a-InGaZnO4, O atom (bonded to 1 In and 2 Ga; to 1 In and 3 Ga without the defect; 2.52 Å from the defect) at an O vacancy (charge +2; the missing O was bonded to 2 In and 1 Ga; nearest metals Ga at 2.4 Å, In at 2.5 Å, In at 2.5 Å, Ga at 3.0 Å and Zn at 3.1 Å) by HSE06 on r²SCAN geometries (remark: such values missed their lab check; a learned potential made the glass) → ¹⁷O QCC (C_Q) 3.84 MHz